First-principles data

wurtzite GaN (P63mc, no. 186), complex of a beryllium-for-gallium substitution and a beryllium interstitial defect, charge +1, Cs symmetry, local vibrational mode: the 4th highest of 10, mostly of atoms other than the defect's Be and Be, in a phonon gap
functional: r²SCAN
fractional contribution to the mode's kinetic energy from the larger contributor of 2 nitrogen atoms 1.77 Å from the defect's beryllium: 0.36
KE(N)/KE(mode) for N at 1.77 Å from defect Be (lower ratio of 2 such atoms): 0.35
modal KE fraction (N neighbour, 1.79 Å from defect Be): 0.10

2H-MoS2 (P63/mmc), O on S's site, 2H polytype, at the measured lattice, charge 0, C3v symmetry, local vibrational mode: the 2nd highest of 3, 2-fold degenerate
functional: r²SCAN
remark: may lie within the host's longitudinal optical band
fractional contribution of the defect's oxygen atom to the kinetic energy of the mode: 0.86
largest single-atom fractional contribution to the mode kinetic energy among the 3 Mo neighbors 2.06 Å away from the O of the defect: 0.04
squared amplitude of the normalized mass-weighted eigenvector on a Mo atom 2.06 Å from the defect O, 2nd largest of 3 such values: 0.04
3rd highest kinetic energy distribution (KED) fraction among the 3 molybdenum atoms 2.06 Å from the defect's oxygen: 0.04

rutile GeO2, complex of a fluorine-for-oxygen substitution and a nitrogen-for-oxygen substitution, charge 0, C2v symmetry, local vibrational mode: the highest of 2
functional: r²SCAN
remark: may lie within the host's longitudinal optical band
fractional contribution of the defect's nitrogen atom to the kinetic energy of the mode: 0.82
angle of the mode eigenvector to the crystallographic c axis at the defect's nitrogen atom: 90 deg

m-HfO2, complex of a silicon-for-hafnium substitution and a titanium-for-hafnium substitution, charge -1, C1 symmetry, local vibrational mode: the 3rd highest of 3, mainly a stretch of O-Si
functional: r²SCAN
remark: may lie within the host's longitudinal optical band
modal KE fraction (O neighbour, 1.66 Å from defect Si): 0.45
fractional contribution of the defect's silicon atom to the kinetic energy of the mode: 0.26
modal KE fraction (O neighbour, 1.64 Å from defect Si): 0.10
modal KE fraction (O neighbour, 1.73 Å from defect Si): 0.05
modal KE fraction (O neighbour, 1.65 Å from defect Si): 0.04

zinc blende GaAs, complex of a beryllium-for-gallium substitution and a silicon-for-gallium substitution, charge 0, Cs symmetry, local vibrational mode: the 6th highest of 6
functional: r²SCAN
fractional contribution of the defect's silicon atom to the kinetic energy of the mode: 0.80
modal KE fraction (As neighbour, 2.41 Å from defect Si): 0.06
fractional contribution to the mode's kinetic energy from the larger contributor of 2 arsenic atoms 2.40 Å from the defect's silicon: 0.05
KE(As)/KE(mode) for As at 2.40 Å from defect Si (lower ratio of 2 such atoms): 0.04
angular deviation from ⟨100⟩ of the motion of the silicon atom in the defect: 8 deg

C (Fd-3m, no. 227), complex of a substitutional germanium dopant and interstitial carbon, charge -1, Cs symmetry, local vibrational mode: the 2nd highest of 5 found about its light atoms
functional: r²SCAN
remark: the defect has a further local mode, which wasn't calculated
fractional contribution of the defect's carbon atom to the kinetic energy of the mode: 0.54
fractional contribution to the mode kinetic energy from one C neighbor 1.40 Å from the defect's C: 0.21
fractional contribution to the mode kinetic energy from one C neighbor 1.38 Å from the defect's C: 0.20
fractional contribution to the mode kinetic energy from one C neighbor 1.32 Å from the defect's C: 0.04
angular deviation from ⟨111⟩ of the motion of the carbon atom in the defect: 11 deg

3C-SiC (F-43m, no. 216), complex of a nitrogen-for-carbon substitution and a hydrogen interstitial defect, 3C polytype, charge 0, C2v symmetry, local vibrational mode: the 3rd highest of 4
functional: r²SCAN
fractional contribution of the defect's hydrogen atom to the kinetic energy of the mode: 0.93
angular deviation from ⟨110⟩ of the motion of the hydrogen atom in the defect: 2 deg

wurtzite AlN (P63mc, no. 186), complex of a boron-for-aluminum substitution and a silicon-for-aluminum substitution, charge 0, C1 symmetry, local vibrational mode: the highest of 3, mainly a stretch of N-Si
functional: r²SCAN
modal KE fraction (N neighbour, 1.69 Å from defect Si): 0.68
fractional contribution of the defect's silicon atom to the kinetic energy of the mode: 0.21
angle of the mode eigenvector to the crystallographic c axis at the defect's silicon atom: 69 deg